DFT-PBEsol predicts that Sc3PtNi2 in P4/mmm has a bulk modulus of 129 GPa.

PET-MAD-S 1.6 (machine-learned potential) gives Ta2WCB2 in Amm2 (remark: doubtful: it relaxed to a cell whose proportions differ from the given one's by over 8%) a bulk modulus of 224 GPa.

SevenNet-0 (machine-learned potential) gives Ba2Al3Ge in P-6m2 a bulk modulus of 32 GPa.

DFT-PBEsol gives AgAl7 in P-1 a bulk modulus of 87 GPa.

PET-OMat-S (machine-learned potential) gives SrCa2As2 in P-3m1 a bulk modulus of 36 GPa.

DFT-PBEsol predicts that TaV5Rh2 in P-4m2 has a bulk modulus of 235 GPa.

PET-MAD-S 1.6 (machine-learned potential) gives Mg7HgO8 in Pmmm a bulk modulus of 151 GPa.

DFT-PBEsol gives Cs2AuI in P4/mmm a bulk modulus of 13 GPa.